{"compound": "AcSnSbO6", "space_group": "P-31c, trigonal", "method": "r²SCAN shifted to the HSE06 gap", "real part of the refractive index at 589 nm with the electric field perpendicular to c": 1.88, "refractive index along the c axis at 589 nm": 1.86}
{"compound": "ScPSe2S2", "space_group": "P-1, triclinic", "method": "r²SCAN+rVV10 shifted to the HSE06 gap", "RI at 589 nm (27° from the c axis)": 2.58, "refractive index for 589 nm light polarised at an angle of 22° to the b-axis": 2.79, "real part of the refractive index at 589 nm with the electric field 4° off the a axis": 2.92}